DFT results

tetragonal Nb$_{4}$N$_{5}$ in I4/m by DFT-r2SCAN → density 7.24 g/cm³, energy above competing phases 25 meV/atom, cohesive energy 6.74 eV/atom, states at Fermi level 0.20 per eV per atom
rhombohedral Bi$_{2}$SbSe in R-3m by r2SCAN+rVV10 → density 8.67 g/cm³, energy above competing phases 101 meV/atom, cohesive energy 2.74 eV/atom, states at Fermi level 0.53 per eV per atom